DFT results

- La2LuAlSi2O10 (P-1): DFT-HSE06 calculated band gap 6.58 eV
- cubic Gd2Ge2O7: DFT-HSE06 calculated band gap 4.70 eV
- CsSiCl2F3 (R3): DFT-HSE06 calculated band gap 7.49 eV
- CdCu12Ge5PoSe24Zn5 (C2, No. 5): DFT-HSE06 calculated band gap 0.91 eV
- As4Hf3Ni3 (I-43d, No. 220): DFT-HSE06 calculated band gap 1.25 eV
- AlAs3Ga2 (Pmn21, No. 31): DFT-HSE06 calculated band gap 1.86 eV
- Ag6O8Re2SeTe (P21, No. 4): DFT-HSE06 calculated band gap 2.30 eV
- PtSiS (P213), start: r²SCAN: GW (G0W0 from r²SCAN) calculated band gap 1.98 eV
- C4Sc3Ti3 (P-3m1, No. 164): DFT-r2SCAN calculated band gap 0.00 eV
- Mg3Mo7O24 (P-1, No. 2): r²SCAN+U calculated band gap 0.30 eV
- CO2 (Pnma, No. 62): an optimally tuned hybrid calculated band gap 11.81 eV
- Ir2P2Sr (Pnma, No. 62): DFT-HSE06 calculated band gap 0.00 eV